| Formula | System | Functional | Remark | O 1s binding energy shift without final-state effects, relative to the O average in the defect-free film [eV] | Initial-state O 1s core-level shift (CLS) from the same atom's binding energy in the pristine structure [eV] |
|---|---|---|---|---|---|
| amorphous In-Ga-Zn-O (In:Ga:Zn = 5:1:6) | O atom (bonded to 2 In and 3 Zn; to 2 In and 4 Zn without the defect; 2.41 Å from the defect) at an O vacancy (charge +2; the missing O was bonded to 2 In and 2 Zn; nearest metals Zn at 2.1 Å, In at 2.2 Å, In at 2.3 Å, Zn at 2.4 Å and Zn at 3.2 Å) | DFT-r2SCAN | not checked against measurements; a learned potential made the glass; without the cell's charged background, about 0.2 eV higher per unit of positive charge; with the core hole its sign may differ | 0.17 | 0.30 |
| non-crystalline Ga-Zn oxide of metal composition Ga:Zn = 1:5 | O atom (bonded to 1 Ga and 3 Zn; 3.36 Å from the defect) at interstitial H (charge -1; as H on metal; nearest metals Zn at 1.6 Å, Ga at 2.6 Å, Zn at 2.7 Å, Zn at 3.0 Å and Ga at 3.0 Å) | DFT-r2SCAN | not checked against measurements; a learned potential made the glass; usually not the lowest form at this charge; includes a lasting rearrangement of the glass; without the cell's charged background, about 0.2 eV higher per unit of positive charge; with the core hole its sign may differ | -0.30 | -0.17 |
| amorphous In-Ga-Zn-O (In:Ga:Zn = 1:3:6) | O atom (bonded to 4 Zn; 2.58 Å from the defect) at an O vacancy holding one H (charge -1; as H on metal; the missing O was bonded to 1 Ga and 3 Zn; nearest metals Zn at 1.5 Å, Ga at 1.7 Å, Zn at 2.0 Å, Zn at 2.3 Å and Ga at 3.4 Å) | DFT-r2SCAN | not checked against measurements; a learned potential made the glass; metals trap two of the electrons, and in HSE06 such forms are almost never as stable as charge +1; without the cell's charged background, about 0.2 eV higher per unit of positive charge; with the core hole its sign may differ | 0.26 | -0.20 |
| amorphous In-Ga-Zn-O (In:Ga:Zn = 3:2:1) | O atom (bonded to 1 In and 2 Ga; 3.20 Å from the defect) at an O vacancy (charge +2; the missing O was bonded to 1 In and 2 Ga; nearest metals In at 1.9 Å, Ga at 2.2 Å, Ga at 2.7 Å, Ga at 3.4 Å and Ga at 3.5 Å) | DFT-r2SCAN | not checked against measurements; a learned potential made the glass; includes a lasting rearrangement of the glass; without the cell's charged background, about 0.2 eV higher per unit of positive charge; with the core hole its sign may differ | -0.29 | -0.27 |
| amorphous Ga-Zn oxide (Ga:Zn = 1:1) | O atom (bonded to 1 Ga and 2 Zn; 3.06 Å from the defect) at interstitial H (charge -1; as H on metal; nearest metals Zn at 1.7 Å, Zn at 1.7 Å, Zn at 3.2 Å, Ga at 3.3 Å and Ga at 3.3 Å) | DFT-r2SCAN | not checked against measurements; a learned potential made the glass; usually not the lowest form at this charge; without the cell's charged background, about 0.2 eV higher per unit of positive charge; with the core hole its sign may differ | -0.65 | -0.04 |
| non-crystalline In-Ga oxide of metal composition In:Ga = 2:1 | O atom (bonded to 4 In; to 3 In without the defect; 2.67 Å from the defect) at an O vacancy holding two H (charge 0; as two H on metals; the missing O was bonded to 2 In and 1 Ga; nearest metals Ga at 1.9 Å, In at 2.0 Å, In at 2.1 Å, In at 3.4 Å and In at 3.8 Å) | DFT-r2SCAN | not checked against measurements; a learned potential made the glass; the structure isn't a minimum in HSE06; includes a lasting rearrangement of the glass; with the core hole its sign may differ | -0.24 | 0.03 |
| amorphous In-Ga-Zn-O (In:Ga:Zn = 1:4:1) | O atom (bonded to 2 Ga and 1 Zn; 2.26 Å from the defect) at interstitial H (charge +1; as a hydroxyl; nearest metals Ga at 2.4 Å, Ga at 2.6 Å, In at 2.6 Å, Zn at 2.8 Å and In at 3.3 Å) | DFT-r2SCAN | not checked against measurements; a learned potential made the glass; includes a lasting rearrangement of the glass; without the cell's charged background, about 0.2 eV higher per unit of positive charge; with the core hole its sign may differ | -0.04 | -0.01 |
| amorphous In-Ga oxide (In:Ga = 1:5) | O atom (bonded to 1 In and 2 Ga; 3.01 Å from the defect) (the lower in shift of 2 such) at interstitial H (charge -1; as H on metal; nearest metals Ga at 1.5 Å, In at 2.5 Å, Ga at 2.8 Å, Ga at 2.9 Å and Ga at 3.2 Å) | DFT-r2SCAN | not checked against measurements; a learned potential made the glass; usually not the lowest form at this charge; without the cell's charged background, about 0.2 eV higher per unit of positive charge; with the core hole its sign may differ | -0.03 | -0.25 |
| amorphous In-Ga-Zn-O (In:Ga:Zn = 10:1:1) | O atom (bonded to 2 In and 1 Zn; 3.39 Å from the defect) at an O vacancy (charge 0; the missing O was bonded to 3 In and 1 Ga; nearest metals Ga at 1.5 Å, In at 2.2 Å, In at 2.2 Å, In at 2.8 Å and In at 3.6 Å) | DFT-r2SCAN | not checked against measurements; a learned potential made the glass; the structure isn't a minimum in HSE06; includes a lasting rearrangement of the glass; with the core hole its sign may differ | -0.08 | 0.05 |
| amorphous In-Ga-Zn oxide (In:Ga:Zn = 4:1:1) | O atom (bonded to 2 In and 2 Ga; 2.61 Å from the defect) at an O vacancy (charge 0; the missing O was bonded to 3 In; nearest metals In at 1.7 Å, In at 2.1 Å, In at 2.5 Å, In at 3.1 Å and In at 3.1 Å) | DFT-r2SCAN | not checked against measurements; a learned potential made the glass; it may ionize in a larger cell; with the core hole its sign may differ | 0.21 | 0.37 |
| amorphous In-Ga-Zn-O (In:Ga:Zn = 2:3:1) | O atom (bonded to 3 In; to 3 In and 1 Ga without the defect; 2.81 Å from the defect) at interstitial H (charge -1; as a hydroxyl; nearest metals Ga at 2.5 Å, In at 2.6 Å, In at 2.7 Å, In at 3.0 Å and In at 3.2 Å) | DFT-r2SCAN | not checked against measurements; a learned potential made the glass; it may ionize in a larger cell; metals trap two of the electrons, and in HSE06 such forms are almost never as stable as charge +1; without the cell's charged background, about 0.2 eV higher per unit of positive charge; with the core hole its sign may differ | -0.08 | -0.10 |
| amorphous Ga-Zn oxide (Ga:Zn = 5:1) | O atom (bonded to 2 Ga and 1 Zn; 3.25 Å from the defect) at interstitial H (charge +1; as a hydroxyl; nearest metals Ga at 2.5 Å, Ga at 2.6 Å, Ga at 3.1 Å, Ga at 3.4 Å and Ga at 3.5 Å) | DFT-r2SCAN | not checked against measurements; a learned potential made the glass; without the cell's charged background, about 0.2 eV higher per unit of positive charge; with the core hole its sign may differ | 0.12 | 0.15 |
| a-InGaZnO₄ cooled at a rate of 3 × 10¹² K/s | O atom (bonded to 1 In, 2 Ga and 1 Zn; 2.64 Å from the defect) at an O vacancy with one H 3.4 Å away (charge -1; as H on metal; the missing O was bonded to 2 Ga and 2 Zn; the metals nearest to the vacant site are Zn at 1.3 Å, Zn at 1.6 Å, Ga at 2.3 Å, In at 2.8 Å and Ga at 3.2 Å) | DFT-r2SCAN | not checked against measurements; a learned potential made the glass; it may ionize in a larger cell; metals trap two of the electrons, and in HSE06 such forms are almost never as stable as charge +1; without the cell's charged background, about 0.2 eV higher per unit of positive charge; with the core hole its sign may differ | 0.40 | 0.25 |
| amorphous Ga-Zn oxide (Ga:Zn = 2:1) | O atom (bonded to 1 Ga and 2 Zn; 3.45 Å from the defect) at an O vacancy (charge 0; the missing O was bonded to 2 Ga and 1 Zn; nearest metals Ga at 1.5 Å, Ga at 1.6 Å, Zn at 2.4 Å, Zn at 3.1 Å and Ga at 3.2 Å) | DFT-r2SCAN | not checked against measurements; a learned potential made the glass; with the core hole its sign may differ | -0.22 | 0.29 |
| non-crystalline In-Zn oxide of metal composition In:Zn = 1:1 | O atom (bonded to 4 In; 3.37 Å from the defect) at an O vacancy holding one H (charge +1; as H on metal; the missing O was bonded to 2 In and 2 Zn; nearest metals Zn at 1.9 Å, In at 2.1 Å, Zn at 2.6 Å, In at 3.0 Å and In at 3.6 Å) | DFT-r2SCAN | not checked against measurements; a learned potential made the glass; without the cell's charged background, about 0.2 eV higher per unit of positive charge; with the core hole its sign may differ | 0.02 | -0.07 |
| non-crystalline In-Ga oxide of metal composition In:Ga = 1:2 | O atom (neighbours Ga at 1.78 Å (which has 3 O), Ga at 1.88 Å (5 O), Ga at 2.01 Å (5 O); 2.45 Å from the defect) at an O vacancy holding one H (charge +1; as H on metal; the missing O was bonded to 2 Ga; nearest metals Ga at 1.8 Å, Ga at 2.0 Å, Ga at 2.7 Å, In at 3.3 Å and In at 3.6 Å) | DFT-r2SCAN | not checked against measurements; a learned potential made the glass; without the cell's charged background, about 0.2 eV higher per unit of positive charge; with the core hole its sign may differ | 0.17 | 0.36 |
| amorphous In-Ga-Zn-O (In:Ga:Zn = 2:1:2) | O atom (bonded to 1 In, 2 Ga and 1 Zn; 3.33 Å from the defect) at an O vacancy (charge +2; the missing O was bonded to 2 In and 1 Ga; nearest metals Ga at 2.0 Å, In at 2.4 Å, In at 2.4 Å, Zn at 3.1 Å and Ga at 3.3 Å) | DFT-r2SCAN | not checked against measurements; a learned potential made the glass; without the cell's charged background, about 0.2 eV higher per unit of positive charge; with the core hole its sign may differ | 1.20 | 0.36 |
| non-crystalline Ga-Zn oxide of metal composition Ga:Zn = 1:2 | O atom (bonded to 1 Ga and 2 Zn; 2.81 Å from the defect) at interstitial H (charge -1; as a hydroxyl; nearest metals Zn at 2.4 Å, Zn at 2.4 Å, Zn at 2.7 Å, Zn at 2.9 Å and Ga at 3.3 Å) | DFT-r2SCAN | not checked against measurements; a learned potential made the glass; metals trap two of the electrons, and in HSE06 such forms are almost never as stable as charge +1; includes a lasting rearrangement of the glass; without the cell's charged background, about 0.2 eV higher per unit of positive charge; with the core hole its sign may differ | -0.39 | 0.05 |
| non-crystalline In-Zn oxide of metal composition In:Zn = 2:1 | O atom (bonded to 2 In and 1 Zn; 2.91 Å from the defect) at an O vacancy holding one H (charge +1; as H on metal; the missing O was bonded to 3 In; nearest metals In at 2.1 Å, In at 2.2 Å, In at 2.5 Å, Zn at 3.1 Å and Zn at 3.1 Å) | DFT-r2SCAN | not checked against measurements; a learned potential made the glass; without the cell's charged background, about 0.2 eV higher per unit of positive charge; with the core hole its sign may differ | -0.02 | 0.07 |
| non-crystalline In-Zn oxide of metal composition In:Zn = 5:1 | O atom (bonded to 2 In and 2 Zn; 2.82 Å from the defect) at an O vacancy (charge 0; the missing O was bonded to 3 In and 1 Zn; nearest metals In at 2.1 Å, Zn at 2.1 Å, In at 2.1 Å, In at 2.4 Å and In at 3.8 Å) | DFT-r2SCAN | not checked against measurements; a learned potential made the glass; it may ionize in a larger cell; with the core hole its sign may differ | 0.04 | 0.43 |
| non-crystalline In-Zn oxide of metal composition In:Zn = 1:5 | O atom (bonded to 1 In and 3 Zn; 3.43 Å from the defect) at interstitial H (charge +1; as a hydroxyl; nearest metals Zn at 2.4 Å, Zn at 2.5 Å, Zn at 2.5 Å, Zn at 2.6 Å and Zn at 2.6 Å) | DFT-r2SCAN | not checked against measurements; a learned potential made the glass; includes a lasting rearrangement of the glass; without the cell's charged background, about 0.2 eV higher per unit of positive charge; with the core hole its sign may differ | -0.27 | -0.01 |
| amorphous In-Ga-Zn-O (In:Ga:Zn = 2:1:3) | O atom (bonded to 1 In and 3 Zn; 3.21 Å from the defect) at an O vacancy holding one H (charge +1; as H on metal; the missing O was bonded to 2 In and 2 Zn; nearest metals Zn at 2.0 Å, In at 2.1 Å, In at 2.4 Å, Zn at 2.5 Å and Zn at 3.5 Å) | DFT-r2SCAN | not checked against measurements; a learned potential made the glass; without the cell's charged background, about 0.2 eV higher per unit of positive charge; with the core hole its sign may differ | -0.21 | 0.20 |
| non-crystalline In-Zn oxide of metal composition In:Zn = 1:3 | O atom (bonded to 1 In and 3 Zn; 3.63 Å from the defect) at an O vacancy (charge 0; the missing O was bonded to 2 In and 1 Zn; nearest metals In at 2.0 Å, In at 2.1 Å, Zn at 2.6 Å, Zn at 2.8 Å and Zn at 3.4 Å) | DFT-r2SCAN | not checked against measurements; a learned potential made the glass; it may ionize in a larger cell; with the core hole its sign may differ | -0.41 | -0.03 |
| a-Ga₂O₃ | O atom (bonded to 3 Ga; to 4 Ga without the defect; 2.88 Å from the defect) at interstitial H (charge -1; as H on metal; nearest metals Ga at 1.5 Å, Ga at 2.5 Å, Ga at 2.8 Å, Ga at 3.2 Å and Ga at 3.4 Å) | DFT-r2SCAN | not checked against measurements; a learned potential made the glass; usually not the lowest form at this charge; without the cell's charged background, about 0.2 eV higher per unit of positive charge; with the core hole its sign may differ | -0.42 | -0.61 |